Computed values

| crystal | system | theory | remark | result |
|---|---|---|---|---|
| TaI4 adsorbed on Si-terminated TaSi2(10-12) | - | optB88-vdW//rev-vdW-DF2 | the same calculation in rev-vdW-DF2 missed its lab check on binding energies | harmonic Gibbs free energy of adsorption at 10 Pa and 200 °C -2.12 eV; harmonic Gibbs free energy of adsorption at 10 Pa and 300 °C -1.83 eV; harmonic Gibbs free energy of adsorption at 10 Pa and 400 °C -1.54 eV |
| diamond (carbon) | rhodium at a substitutional site, net charge +1 per defect, number density 1 x 10^20/cm^3, scattering by free charge carriers excluded | HSE06 (partly with r2SCAN force constants) + T-matrix and Boltzmann transport | the same calculation in r2SCAN missed its lab check on dopants that give free carriers; from a small supercell, whose images affect the defect strongly | LTC at 300 K with the defect modelled solely by its mass difference ΔM 587 W m⁻¹ K⁻¹; lattice thermal conductivity at 300 K with defect scattering from force-constant changes only 1100 W m⁻¹ K⁻¹ |